one Cl atom replacing one O atom in a-InGaZnO4 at a reduced density of 5.24 g/cm³, at an O site originally bonded to Ga at 1.86 Å, Ga at 1.90 Å, Zn at 2.03 Å, Zn at 2.27 Å / DFT (r2SCAN) (remark: a learned potential made the glass; not checked against measurements; one site in one model; it settled at another place or with other bonds; includes a lasting rearrangement of the glass) / Fermi level, counted upwards from the conduction band minimum, at which the ion takes two electrons and parts into a neutral O vacancy and a distant ion (charge +1) 0.68 eV